O vacancy in the vicinity of the a-InGaZn₄O₇/a-HfO₂ interface, site in the amorphous InGaZn₄O₇ film, 2.0 Å off interface 2, bonds to 1 gallium, 1 indium and 2 zinc | HISS (remark: one site in one model; shallow levels aren't counted; the defect moves or rebonds away from this site; includes a wider rearrangement of the stack; a lower structure may be missing) | stable charge across the gap of amorphous InGaZn4O7 2 e